{"compound": "tetragonal Zr2SiGeO8", "space_group": "I-4m2", "method": "DFT (LDA)", "V/N [A^3/atom]": 11.1}
{"compound": "tetragonal Ta5Mn", "space_group": "P4/mmm", "method": "MS-PBEl", "V/N [A^3/atom]": 16.5}
{"compound": "orthorhombic Ga3AlAs3Sb", "space_group": "Amm2", "method": "MACE-MPA-0 (machine-learned potential)", "V/N [A^3/atom]": 25.0}
{"compound": "orthorhombic CsMgAuS2", "space_group": "Cmme", "method": "DFT-r2SCAN", "V/N [A^3/atom]": 27.4}